- La3SnO (space group R-3m), Cl substituting for O, 1 in 7: r²SCAN (remark: doubtful) ΔE_sub 3.71 eV
- Pd12CuIn3 (space group P4/mmm), Hg substituting for In (site 1 of 2), 1 in 6: PBEsol ΔE_sub 1.22 eV
- kesterite Cu2ZnGeS4, Ru at the Zn position (Ru_Zn), 1 of 4 replaced: r²SCAN ΔE_sub 2.55 eV
- monoclinic In4Al2NP5 (space group #6), Si at the Al position (Si_Al) (site 2 of 2), 1 of 4 replaced: LDA (remark: doubtful: it includes the strain energy of another functional's geometry) ΔE_sub 1.33 eV